At the HSE06 on r²SCAN+rVV10 geometries level, a slab model of the tetragonal ZrO₂ (001) surface (P42/nmc, free-standing, 8 cation layers) (indexed on a 3.6 × 3.6 × 5.2 Å cell, with 2 H2O taken up on each face per 26 Å² cell) (remark: not checked against measurements; it may have no barrier to the lower form; sensitive to the arrangement of H; only metastable; the k-mesh can miss a band edge) shows a depth of the bulk conduction band minimum below the mean vacuum level of the two faces of 1.86 eV.